DFT results

reactant complex of the gas-phase ligand exchange Ru(CH3)Cp(CO)2 + Al(CH3)3 → Ru(CH3)2(CO)2 + Al(CH3)2Cp, total electron spin 0; r2SCAN-D4//ωB97X-D3(BJ) (remark: not checked against measurements); enthalpy at 298 K relative to the separated reactants: -27.4 kJ/mol
the reactant complex of the gas-phase ligand exchange Ti(N(CH3)2)2Cl2 + SiH3N(CH3)2 → Ti(N(CH3)2)3Cl + SiH3Cl, singlet; PW6B95-D3(BJ)//ωB97X-D3(BJ) (remark: not checked against measurements); enthalpy at 298 K relative to the separated reactants: -33.9 kJ/mol
product complex of the gas-phase protolysis Ru(CH2CHCH2)2(cod) + HCl → Ru(CH2CHCH2)(cod)Cl + CH3CHCH2, singlet; cod: 1,5-cyclooctadiene; ωB97M-V//ωB97X-D3(BJ) (remark: not checked against measurements); enthalpy at 298 K relative to the separated reactants: -74.3 kJ/mol
reactant complex of the gas-phase ligand exchange Ti(N(CH3)2)2Cl2 + AlH3 → TiH(N(CH3)2)2Cl + AlH2Cl, total electron spin 0; PW6B95-D3(BJ)//ωB97X-D3(BJ) (remark: not checked against measurements); enthalpy at 298 K relative to the separated reactants: -135.7 kJ/mol
pre-reaction adduct of the vapor-phase abstraction Sb(N(CH3)2)3 + OH → Sb(CH3NCH2)(N(CH3)2)2 + H2O, total electron spin 1/2; r2SCAN-D4//ωB97X-D3(BJ) (remark: not checked against measurements); enthalpy at 298 K relative to the separated reactants: -167.2 kJ/mol
reactant-side complex in the gas-phase protolytic ligand exchange HfI4 + HN(CH3)2 → Hf(N(CH3)2)I3 + HI, total electron spin 0; r2SCAN-D4//ωB97X-D3(BJ) (remark: not checked against measurements); enthalpy at 298 K relative to the separated reactants: -87.8 kJ/mol
reactant complex of the gas-phase oxygen transfer TaHCp2 + N2O → TaH(O)Cp2 + N2, on the triplet surface; ωB97M-V//ωB97X-D3(BJ) (remark: not checked against measurements; strong spin-orbit coupling is left out); enthalpy at 298 K relative to the separated reactants: -36.2 kJ/mol
product complex of the gas-phase silylation Mo(CH2CHCH2)Cp(CO)2 + SiH2Cl2 → Mo(SiHCl2)Cp(CO)2 + CH3CHCH2, total electron spin 0; PW6B95-D3(BJ)//ωB97X-D3(BJ) (remark: not checked against measurements); enthalpy at 298 K relative to the separated reactants: -67.5 kJ/mol
the reactant complex of the gas-phase ligand exchange Rh(EtCp)(CO)2 + AlH3 → RhH(CO)2 + AlH2(EtCp), singlet; PBE0-D3(BJ)//ωB97X-D3(BJ) (remark: not checked against measurements); enthalpy at 298 K relative to the separated reactants: -75.8 kJ/mol
the product complex of the gas-phase ligand exchange WH3Cl3 + SiH4 → WH4Cl2 + SiH3Cl, singlet; ωB97M-V//ωB97X-D3(BJ) (remark: not checked against measurements); enthalpy at 298 K relative to the separated reactants: 8.2 kJ/mol
an intermediate of the gas-phase ligand exchange YCp3 + Al(CH3)3 → Y(CH3)Cp2 + Al(CH3)2Cp, singlet, with both the old and the new bonds; ωB97M-V//ωB97X-D3(BJ) (remark: not checked against measurements); enthalpy at 298 K relative to the separated reactants: -32.6 kJ/mol
the reactant complex of the gas-phase protolysis TiCpCl3 + HCOOH → Ti(HCOO)Cl3 + CpH, singlet; PBE0-D3(BJ)//ωB97X-D3(BJ) (remark: not checked against measurements); enthalpy at 298 K relative to the separated reactants: -29.5 kJ/mol